Formula & System & Functional & Energy of the next electron configuration found above the lowest (0.4 Å apart) [eV] & Energy of the next electron configuration found above the lowest (0.45 Å apart) [eV] & Energy of the next electron configuration found above the lowest (0.6 Å apart) [eV] & Energy of the next electron configuration found above the lowest (0.7 Å apart) [eV] & Energy of the next electron configuration found above the lowest (0.8 Å apart) [eV] & Energy of the next electron configuration found above the lowest (0.9 Å apart) [eV] \\
\hline
Xe + Tl system (two neutral atoms in free space) & lowest-energy electronic state found & scalar-relativistic r²SCAN & 0.52 & 0.19 & 0.44 & 0.27 & 0.03 & 0.20 \\